{"compound": "gaseous HSCH2CH2SH", "system": "name: 1,2-ethanedithiol", "method": "ωB97M-V//ωB97X-D3(BJ)", "vertical ionisation energy (VIE) [eV]": 9.31, "AIE [eV]": 8.54}
{"compound": "gaseous PF2Cl", "system": "name: chlorodifluorophosphine", "method": "CCSD(T)//ωB97X-D3(BJ)", "vertical ionisation energy (VIE) [eV]": 11.43}
{"compound": "gaseous Sn(iPr)", "system": "name: isopropyltin", "method": "ωB97M-V//ωB97X-D3(BJ)", "remark": "not checked against measurements", "vertical ionisation energy (VIE) [eV]": 6.61, "AIE [eV]": 6.54, "EA_v [eV]": 0.85, "adiabatic electron affinity [eV]": 0.96, "first VDE of the corresponding monoanion [eV]": 0.96}
{"compound": "gaseous MoO2HCl", "system": "name: chlorohydridodioxomolybdenum", "method": "B2GP-PLYP-D3(BJ)//ωB97X-D3(BJ)", "remark": "not checked against measurements; spin-contaminated", "vertical ionisation energy (VIE) [eV]": 12.54}
{"compound": "gaseous SiCl3(NCO)", "system": "name: trichloro(isocyanato)silane", "method": "B2GP-PLYP-D3(BJ)//ωB97X-D3(BJ)", "remark": "not checked against measurements", "vertical ionisation energy (VIE) [eV]": 11.77, "AIE [eV]": 11.24, "adiabatic electron affinity [eV]": 0.66, "first VDE of the corresponding monoanion [eV]": 2.90}
{"compound": "gaseous HfCl2(OMe)", "system": "name: dichloro(methoxo)hafnium", "method": "CCSD(T)//ωB97X-D3(BJ)", "remark": "not checked against measurements", "vertical ionisation energy (VIE) [eV]": 7.36, "AIE [eV]": 7.14, "EA_v [eV]": 1.02, "adiabatic electron affinity [eV]": 1.07, "first VDE of the corresponding monoanion [eV]": 1.14}
{"compound": "gaseous GaCpMe", "system": "name: (cyclopentadienyl)(methyl)gallium", "method": "B2GP-PLYP-D3(BJ)//ωB97X-D3(BJ)", "remark": "not checked against measurements", "vertical ionisation energy (VIE) [eV]": 6.77, "AIE [eV]": 5.34, "EA_v [eV]": 0.80, "AEA with rearrangement upon electron attachment [eV]": 1.65, "vertical detachment energy of the rearranged anion [eV]": 2.31}
{"compound": "gaseous HfCpF3", "system": "name: (cyclopentadienyl)trifluorohafnium", "method": "B2GP-PLYP-D3(BJ)//ωB97X-D3(BJ)", "remark": "not checked against measurements", "vertical ionisation energy (VIE) [eV]": 9.90, "AIE [eV]": 9.37}
{"compound": "gaseous Ga(O2CH)2", "system": "name: bis(formato)gallium", "method": "ωB97M-V//ωB97X-D3(BJ)", "remark": "not checked against measurements", "vertical ionisation energy (VIE) [eV]": 8.67, "AIE [eV]": 7.09, "EA_v [eV]": 1.56, "AEA with rearrangement upon electron attachment [eV]": 2.69, "vertical detachment energy of the rearranged anion [eV]": 3.80}
{"compound": "gaseous CrF", "system": "name: chromium monofluoride", "method": "CCSD(T)//ωB97X-D3(BJ)", "remark": "not checked against measurements", "vertical ionisation energy (VIE) [eV]": 8.08, "AIE [eV]": 8.00, "EA_v [eV]": 0.96, "adiabatic electron affinity [eV]": 0.97, "first VDE of the corresponding monoanion [eV]": 1.01}
{"compound": "gaseous W(PF3)", "system": "name: (trifluorophosphine)tungsten", "method": "B2GP-PLYP-D3(BJ)//ωB97X-D3(BJ)", "remark": "not checked against measurements; includes a large, rough spin-orbit shift; a ground state's spin is unsure", "vertical ionisation energy (VIE) [eV]": 7.34, "AIE [eV]": 6.85}
{"compound": "gaseous GaH2(OtBu)", "system": "name: (tert-butoxo)dihydridogallium", "method": "r2SCAN-D4//ωB97X-D3(BJ)", "remark": "not checked against measurements; an electronic state is unsure", "vertical ionisation energy (VIE) [eV]": 9.39}
{"compound": "gaseous IrF4", "system": "name: iridium tetrafluoride", "method": "CCSD(T)//ωB97X-D3(BJ)", "remark": "not checked against measurements", "vertical ionisation energy (VIE) [eV]": 12.54, "EA_v [eV]": 3.96, "adiabatic electron affinity [eV]": 4.31, "first VDE of the corresponding monoanion [eV]": 4.60}
{"compound": "gaseous OsOCl2", "system": "name: dichlorooxoosmium", "method": "ωB97M-V//ωB97X-D3(BJ)", "remark": "not checked against measurements", "vertical ionisation energy (VIE) [eV]": 9.37, "AIE [eV]": 9.26, "EA_v [eV]": 2.12, "adiabatic electron affinity [eV]": 2.43}
{"compound": "gaseous ZrCl(OEt)", "system": "name: chloro(ethoxo)zirconium", "method": "ωB97M-V//ωB97X-D3(BJ)", "remark": "not checked against measurements; a ground state's spin is unsure; not a one-electron transition, so may not be a spectrum's first strong band", "vertical ionisation energy (VIE) [eV]": 6.61}
{"compound": "gaseous MoH2F3", "system": "name: trifluorodihydridomolybdenum", "method": "ωB97M-V//ωB97X-D3(BJ)", "remark": "not checked against measurements", "vertical ionisation energy (VIE) [eV]": 9.78, "adiabatic IP (cation undergoes rearrangement) [eV]": 8.77, "EA_v [eV]": 1.05, "adiabatic electron affinity [eV]": 2.22, "first VDE of the corresponding monoanion [eV]": 3.52}